Computed values

Task: estimate the DFT-PBEsol result for trigonal Ga7YP8 in P3m1, trigonal.
Answer: electron band mass 0.62 m_e

Q: What does DFT (LDA) give for monoclinic Ge5SiP6 in Cm, monoclinic (+2.4% strain along [100], no Poisson relaxation) (remark: doubtful: the gap is so narrow that the bands may be inverted)?
A: The electron band mass is 0.28 m_e.

Task: estimate the DFT (LDA) result for trigonal MgZnO2 in P3m1, trigonal (ε_biax = +3% in the (0001) plane).
Answer: electron band mass 0.26 m_e

Task: estimate the DFT-PBE result for an atomically thin sheet of GeBiSbTe4 (+2% in-plane uniaxial strain perpendicular to the shortest lattice vector).
Answer: electron band mass 0.12 m_e

Q: What does GLLB-SC give for hexagonal WSeTe in P-6m2, hexagonal (ε_biax = +1% in the (0001) plane)?
A: The electron band mass is 0.44 m_e.

Task: estimate the DFT (r2SCAN) result for tetragonal Cs2PdI6 in I4/mmm, tetragonal.
Answer: electron band mass 0.14 m_e

Task: estimate the DFT (r2SCAN) result for tetragonal Ba3ZrSn2O9 in P4/mmm, tetragonal.
Answer: electron band mass 0.28 m_e

Q: What does GFN1-xTB (tight binding) give for monoclinic WMo2S6 in Cm, monoclinic (remark: doubtful)?
A: The electron band mass is 0.73 m_e.

Task: estimate the DFT-PBEsol result for monoclinic GeTi3O8 in P2/m, monoclinic.
Answer: electron band mass 0.77 m_e

Q: What does RPBE give for tetragonal Hf2GeSiO8 in I-4m2, tetragonal?
A: The electron band mass is 0.60 m_e.

Task: estimate the DFT (r2SCAN) result for a sheet of GaSe.
Answer: electron band mass 0.17 m_e

Q: What does DFT (LDA) give for AuBr in P42/ncm (-2.4% biaxial strain in the (001) plane)?
A: The electron band mass is 0.57 m_e.

Task: estimate the DFT (LDA) result for rhombohedral LiInPI in R3m, rhombohedral (lattice fixed to that of LiInPBr).
Answer: electron band mass 0.39 m_e

Task: estimate the DFT-PBE result for cubic cesium antimonide in Fm-3m, cubic (pressurized to 2 GPa).
Answer: electron band mass 0.35 m_e

Task: estimate the revPBE result for monoclinic Al6P3AsSb2 in Pm, monoclinic (remark: doubtful).
Answer: electron band mass 0.35 m_e

Q: What does DFT-PBE give for SiGe3O8 in C2/m?
A: The electron band mass is 0.26 m_e.